Calculated properties

r²SCAN predicts that a substitutional S impurity at the O site (SO) in tetragonal GdBi2O4Cl in P4/mmm, no. 123 (1 out of 16) has a total spin moment per cell of 28 Bohr magnetons and a highest spin moment of any atom of 6.747 Bohr magnetons.
HSE predicts that a neutral Co-site vacancy (VCo) (site 1 of 2) in hexagonal IrCo6Pt in P-6m2, no. 187 (24-atom simulation cell) (remark: doubtful: the cells may be in different spin or electronic states, so their differences needn't come from the stated change) has a total spin moment per cell of 38.7 Bohr magnetons.
GGA-PBEsol gives a neutral Sb-on-Fe antisite (SbFe) in trigonal Ca3Fe3Si2SbO14 in P321, no. 150 (46-atom simulation cell) (remark: not the ground state) a total spin moment per cell of 23 Bohr magnetons and a highest spin moment of any atom of 3.646 Bohr magnetons.
r²SCAN+rVV10 gives a substitutional Ca impurity at the Rb site (CaRb) in orthorhombic RbBaBr3 in Pmmn, no. 59 (1 out of 6) a total spin moment per cell of 1 Bohr magnetons and a highest spin moment of any atom of 0.079 Bohr magnetons.
r²SCAN+D3(BJ) predicts that a neutral Ba-site vacancy (VBa) (next to 2 S, 3 Se and 1 Te) in monoclinic Ba6SSe3Te2 in C2/m, no. 12 (36-atom simulation cell) (remark: doubtful: the moment doesn't fit the electron count, so bands are partly filled on this k-mesh) has a total spin moment per cell of 1.111 Bohr magnetons and a highest spin moment of any atom of 0.349 Bohr magnetons.
GGA-PBEsol gives a neutral Zn-site vacancy (VZn) in trigonal zinc hexafluorotitanate (ZnTiF6) in P-31c, no. 163 (48-atom simulation cell) a total spin moment per cell of 2 Bohr magnetons and a highest spin moment of any atom of 0.143 Bohr magnetons.
r²SCAN gives Pt substituting for Tl (site 1 of 2) in Tl2HgGeBr6 in R3 (1 in 6) a total spin moment per cell of 1 Bohr magnetons and a highest spin moment of any atom of 0.505 Bohr magnetons.
HSE predicts that a neutral N vacancy in Al8NP7 in P-4m2 (64-atom cell) (remark: doubtful) has a total spin moment per cell of 0.250 Bohr magnetons and a highest spin moment of any atom of 0.008 Bohr magnetons.